[r2SCAN] rhombohedral zinc manganese chromium sulfide ZnMn₃Cr₈S₁₆ in R3m: ΔE_f = -1.10 eV atom⁻¹
[r2SCAN+rVV10] monoclinic thallium indium chloride TlIn₅Cl₆ in C2/m: ΔE_f = -0.97 eV atom⁻¹
[r2SCAN] Ni5Rh2Pt2 in C2/m: ΔE_f = -0.05 eV atom⁻¹
[r2SCAN+rVV10] trigonal potassium silver cadmium chloride K₃Ag₂CdCl₉ in P3̄m1: ΔE_f = -1.44 eV atom⁻¹
[r2SCAN] rhombohedral potassium lithium zinc fluoride K₂LiZn₃F₁₂ in R3̄m: ΔE_f = -2.32 eV atom⁻¹
[r2SCAN] monoclinic Pd-Cu-Au compound Pd₄Cu₂Au₃ in C2/m: ΔE_f = -0.09 eV atom⁻¹
[r2SCAN+rVV10] monoclinic C₂H₇N in P2₁/c: ΔE_f = -0.21 eV atom⁻¹
[r2SCAN] tetragonal lanthanum palladium silicide La₂Pd₅Si in I4mm: ΔE_f = -0.83 eV atom⁻¹
[r2SCAN] Sr2CoPtN in P4/mmm: ΔE_f = -0.67 eV atom⁻¹
[r2SCAN] rhombohedral Ca-Zn-In compound Ca₄Zn₂In in R3̄m: ΔE_f = -0.27 eV atom⁻¹
[r2SCAN+rVV10] triclinic C₂₀H₁₅N₂OP in P1̄: ΔE_f = -0.03 eV atom⁻¹
[r2SCAN] monoclinic Rh₄GeSi₃ in Pm: ΔE_f = -0.77 eV atom⁻¹
[r2SCAN] monoclinic copper iron selenide CuFeSe₄ in P2₁/c: ΔE_f = -0.21 eV atom⁻¹
[r2SCAN+rVV10] monoclinic lanthanum copper tin selenide LaCuSnSe₃ in P2₁/m: ΔE_f = -1.13 eV atom⁻¹
[r2SCAN+U+rVV10] K2AgCu2Cl6 in C2/m: ΔE_f = -1.22 eV atom⁻¹
[r2SCAN] tetragonal Ti-Co-Ir compound Ti₃CoIr₂ in P4/mmm: ΔE_f = -0.76 eV atom⁻¹